Within GGA-PBE, GdPd2Sn in Fm-3m, no. 225 is found to have a compression modulus of 103 GPa.

MgRhGe in P4/nmm, no. 129 was studied in r²SCAN, where its volume equals 17.0 Å³/atom.

Within r²SCAN, CsSc2F7 in P4/mmm, no. 123 is found to have a ρ_calc of 3.35 g cm⁻³, a decomposition energy ΔE_d (compound minus competing phases) of 12 meV per atom and a crystal binding energy relative to isolated atoms of 5.53 eV per atom.

Within r²SCAN, LiMg2Co5Ge2 in R-3m is found to have a magnetization M of 0.00 μB/atom.